crystal & space group & system & functional & remark & result \\
\hline
CaSeTe3Zn3 & R3m & (0001) biaxial strain, ε = -0.8% & HSEsol & - & theoretical minimum direct band gap 2.115 eV \\
MgSc2GeO6 & R-3 & - & PET-OMat-S (machine-learned potential) & without LO-TO splitting & ω_max(Γ) 659 1/cm \\